Ir2 Mg1 Se4 in Fd3̄m, interstitial H atom (Hᵢ) by r2SCAN, against HSE06's band edges → defect donor level below the conduction band edge 0.95 eV, acceptor level of interstitial hydrogen above the valence-band maximum 0.89 eV, energy separation between the deepest defect level and the nearest band edge 0.89 eV
La2HfSe5 in Pnma, interstitial H by r2SCAN, against HSE06's band edges → defect donor level below the conduction band edge 0.66 eV, acceptor CTL w.r.t. VBM 0.76 eV, energy separation between the deepest defect level and the nearest band edge 0.66 eV
I6 Pb1 Th1 in P2₁/m, Tl replacing Pb (TlPb) by r2SCAN+rVV10, against HSE06's band edges → defect donor level below the conduction band edge 3.01 eV, acceptor CTL w.r.t. VBM 0.65 eV, energy separation between the deepest defect level and the nearest band edge 0.65 eV
Li3Mg2SbTe2 in I-4m2, interstitial H by r2SCAN, against HSE06's band edges → defect donor level below the conduction band edge 1.43 eV, acceptor CTL w.r.t. VBM 1.14 eV, energy separation between the deepest defect level and the nearest band edge 1.14 eV
Cs2Cu2ZrTe4 in C222, interstitial H by r2SCAN, against HSE06's band edges → defect donor level below the conduction band edge 1.24 eV, acceptor CTL w.r.t. VBM 1.10 eV, energy separation between the deepest defect level and the nearest band edge 0.87 eV
Ag1 Cl6 Cs2 Sb1 in R3̄m, interstitial H atom (Hᵢ) by r2SCAN+rVV10, against HSE06's band edges → defect donor level below the conduction band edge 1.51 eV, acceptor CTL w.r.t. VBM 1.29 eV, energy separation between the deepest defect level and the nearest band edge 1.29 eV
CdRh2S4 in Fd-3m, interstitial H by r2SCAN, against HSE06's band edges → defect donor level below the conduction band edge 0.67 eV, acceptor level of interstitial hydrogen above the valence-band maximum 1.64 eV, energy separation between the deepest defect level and the nearest band edge 0.67 eV
Cd1 Hg2 S4 Zn1 in I4̄, In replacing Cd (InCd) by a hydrogen-like model (on r2SCAN+rVV10's band mass) (remark: a hydrogen-like estimate) → defect donor level below the conduction band edge 0.01 eV, energy separation between the deepest defect level and the nearest band edge 0.01 eV
russellite Bi₂WO₆, Pb replacing Bi (PbBi) by r2SCAN, against HSE06's band edges → defect donor level below the conduction band edge 2.21 eV, acceptor CTL w.r.t. VBM 1.14 eV, energy separation between the deepest defect level and the nearest band edge 1.14 eV
alpha-AlH₃, native H interstitial (Hᵢ) by a hydrogen-like model (on r2SCAN's band mass) → defect donor level below the conduction band edge 0.04 eV, energy separation between the deepest defect level and the nearest band edge 0.04 eV
I6 Li3 Lu1 in C2/m, I vacancy (VI) by r2SCAN+rVV10, against HSE06's band edges → defect donor level below the conduction band edge 0.84 eV, acceptor CTL w.r.t. VBM 3.76 eV, energy separation between the deepest defect level and the nearest band edge 0.84 eV
Cl5 Cu1 Li4 in I4/m, interstitial H atom (Hᵢ) by r2SCAN+rVV10, against HSE06's band edges → defect donor level below the conduction band edge 2.91 eV, acceptor level of interstitial hydrogen above the valence-band maximum 1.44 eV, energy separation between the deepest defect level and the nearest band edge 1.44 eV
Br2 Cl1 K3 in I4/mmm, Br vacancy (VBr) by r2SCAN, against HSE06's band edges → defect donor level below the conduction band edge 1.38 eV, acceptor CTL w.r.t. VBM 5.75 eV, energy separation between the deepest defect level and the nearest band edge 1.38 eV
Cu3 K1 S2 in C2/m, interstitial H atom (Hᵢ) by r2SCAN, against HSE06's band edges → defect donor level below the conduction band edge 1.15 eV, acceptor level of interstitial hydrogen above the valence-band maximum 0.78 eV, energy separation between the deepest defect level and the nearest band edge 0.75 eV
calcite-type InBO3 in R-3c, N on O's site by r2SCAN, against HSE06's band edges → defect donor level below the conduction band edge 4.41 eV, height of the impurity acceptor level above the valence-band edge 2.87 eV, energy separation between the deepest defect level and the nearest band edge 1.83 eV
Be1 S2 Zn1 in Pmc2₁, interstitial Li atom (Liᵢ) by r2SCAN, against HSE06's band edges → defect donor level below the conduction band edge 0.53 eV, energy separation between the deepest defect level and the nearest band edge 0.53 eV